## a-GeSe2, reaction Ge-Se + HBr → Ge-Br + H-Se of one molecule with one Ge-Se bond, one bond chosen for product stability, 2.44 Å long, coordination 2 Se at the attacked Ge and 2 Ge at the leaving Se, angle at that Se 94°
r2SCAN on r2SCAN+rVV10 geometries results
remark: not checked against measurements; a learned potential made the glass
energy of the molecule beside the bond before it reacts (relative to the free gas and the empty glass): 0.21 eV

## B-doped silica glass with B/Si = 4/15 (simulated as Si30B8O72), reaction B-O + H2 → B-H + H-O of one molecule with one B-O bond, one bond chosen for product stability, 1.38 Å long, coordination 3 O at the attacked B and 2 B at the leaving O, angle at that O 130°
PBE0-D3(BJ) on r2SCAN+rVV10 geometries results
remark: not checked against measurements; the glass is a bond-switching model
energy of the molecule beside the bond before it reacts (relative to the free gas and the empty glass): -0.12 eV

## amorphous Hf2Si2O5N2, reaction Hf-O + NH3 → Hf-NH2 + H-O of one molecule with one Hf-O bond, at one 2.02 Å bond picked for a low transition state, with the attacked Hf bonded to 6 O, and the leaving O to 2 Hf at an angle of 104° to the bond
PBE0-D3(BJ) on r2SCAN+rVV10 geometries results
remark: not checked against measurements; a learned potential made the glass; other bonds change too; the search is unsure in glasses with a metal; includes a lasting rearrangement of the glass
energy of the molecule beside the bond before it reacts (relative to the free gas and the empty glass): -0.63 eV

## a-ZrO2, reaction Zr-O + H2S → Zr-SH + H-O of one molecule with one Zr-O bond, single 2.23 Å bond chosen for low E_TS, 6 O around the attacked Zr and 4 Zr around the leaving O, whose other bonds make 96°, 100° and 121° with this one
PBE0-D3(BJ) on r2SCAN+rVV10 geometries results
remark: not checked against measurements; a learned potential made the glass; other bonds change too; the search is unsure in glasses with a metal
energy of the molecule beside the bond before it reacts (relative to the free gas and the empty glass): 0.67 eV